DFT results

HSE06 on r²SCAN geometries predicts that an O atom (bonded to 2 Ga and 1 Zn; 2.45 Å from the defect) at an O vacancy holding one H (charge +1; as H on metal; the missing O was bonded to 2 Ga and 1 Zn; nearest metals Ga at 1.7 Å, Zn at 2.0 Å, Ga at 2.5 Å, Ga at 2.8 Å and Ga at 3.2 Å) in amorphous GaZnO_x (Ga/Zn = 5/1) (remark: such values missed their lab check; a learned potential made the glass) has a quadrupole coupling C_Q of ¹⁷O of 6.65 MHz.
r²SCAN gives an O atom (bonded to 3 In and 1 Zn at 2.07 to 2.31 Å) in amorphous InZnO_x (In/Zn = 1/2) (defect-free, quenched sample 5) (remark: such values missed their lab check; a learned potential made the glass) a quadrupole coupling C_Q of ¹⁷O of -2.46 MHz and a field-gradient asymmetry η of 0.61.
HSE06 on r²SCAN geometries gives an O atom (bonded to 3 Ga; 2.69 Å from the defect) at an O vacancy with one H 3.0 Å away (charge -1; as H on metal; the missing O was bonded to 3 Ga; the metals nearest to the vacant site are Ga at 1.4 Å, Ga at 1.7 Å, Ga at 2.2 Å, Ga at 3.5 Å and Ga at 3.5 Å) in amorphous InGaO_x (In/Ga = 1/5) (remark: such values missed their lab check; a learned potential made the glass; metals trap two of the electrons, and in HSE06 such forms are almost never as stable as charge +1; includes a lasting rearrangement of the glass) a quadrupole coupling C_Q of ¹⁷O of 3.93 MHz.
LAK on r²SCAN geometries predicts that an O atom (bonded to 3 In and 1 Ga; 2.60 Å from the defect) at an O vacancy (charge 0; the missing O was bonded to 2 In and 1 Ga; nearest metals In at 1.9 Å, In at 2.1 Å, Ga at 2.2 Å, In at 3.6 Å and In at 3.6 Å) in amorphous InGaO_x (In/Ga = 2/1) (remark: such values missed their lab check; a learned potential made the glass; it may ionize in a larger cell) has a quadrupole coupling C_Q of ¹⁷O of -3.18 MHz.
r²SCAN predicts that an O atom (bonded to 3 In and 1 Zn; 3.68 Å from the defect) at interstitial H (charge -1; as a hydroxyl; nearest metals Zn at 2.5 Å, Zn at 2.6 Å, Zn at 2.6 Å, In at 2.7 Å and In at 2.8 Å) in amorphous InZnO_x (In/Zn = 2/1) (remark: such values missed their lab check; a learned potential made the glass; it may ionize in a larger cell; metals trap two of the electrons, and in HSE06 such forms are almost never as stable as charge +1) has a quadrupole coupling C_Q of ¹⁷O of -2.00 MHz and a field-gradient asymmetry η of 0.63.
LAK on r²SCAN geometries predicts that an O atom (bonded to 2 Ga and 1 Zn; 3.02 Å from the defect) at interstitial H (charge +1; as a hydroxyl; nearest metals Ga at 2.4 Å, Ga at 2.5 Å, Zn at 2.5 Å, Ga at 2.6 Å and Ga at 3.4 Å) in amorphous GaZnO_x (Ga/Zn = 2/1) (remark: such values missed their lab check; a learned potential made the glass; includes a lasting rearrangement of the glass) has a quadrupole coupling C_Q of ¹⁷O of 4.18 MHz.